Calculated properties

crystal  symmetry  functional  result
RuCo2PdNi4  P-4m2, no. 115  SevenNet-l3i5 (machine-learned potential)  G_VRH 86.15 GPa; E_VRH 228.2 GPa; elastic tensor component C11 277.4 GPa; elastic tensor component C12 176.4 GPa; elastic tensor component C13 186.2 GPa; elastic tensor component C33 299.6 GPa
C6H5ClN2  P-1, no. 2  r²SCAN+D3(BJ)  G_VRH 4.40 GPa; E_VRH 11.91 GPa; VRH Poisson's ratio 0.354
In3Al3As2Sb4  P3m1, no. 156  SG4  G_VRH 24.06 GPa; E_VRH 62.64 GPa; elastic tensor component C11 86.93 GPa; elastic tensor component C12 39.88 GPa; elastic tensor component C13 29.07 GPa; elastic tensor component C33 103.9 GPa
VCr2AlB4  Pmmm  SevenNet-l3i5 (machine-learned potential)  G_VRH 127.5 GPa; E_VRH 326.4 GPa; VRH Poisson's ratio 0.280; polycrystalline longitudinal elastic wave velocity vl 8.902 km/s; aggregate shear-wave velocity VS 4.920 km/s; Debye temperature derived from elastic moduli 788.4 K
Mo4S2Te3Se3  Pm, no. 6  rVV10  G_VRH 30.20 GPa; E_VRH 74.81 GPa; VRH Poisson's ratio 0.239
Sc2Cu2Al  Immm  PET-OMat-S (machine-learned potential)  G_VRH 32.25 GPa; E_VRH 86.49 GPa; VRH Poisson's ratio 0.341; polycrystalline longitudinal elastic wave velocity vl 5.336 km/s; aggregate shear-wave velocity VS 2.623 km/s; Debye temperature derived from elastic moduli 339.1 K
Sr4ZnCdPb4O2S12  P-4, no. 81  GGA-PBEsol  G_VRH 17.31 GPa; E_VRH 45.45 GPa; elastic tensor component C11 63.14 GPa; elastic tensor component C12 34.71 GPa; elastic tensor component C13 23.26 GPa
KLaI4  P4/mmm, no. 123  GGA-PBEsol  G_VRH 8.56 GPa; E_VRH 22.51 GPa; elastic tensor component C11 39.67 GPa; elastic tensor component C12 27.14 GPa; elastic tensor component C13 8.21 GPa; elastic tensor component C33 27.00 GPa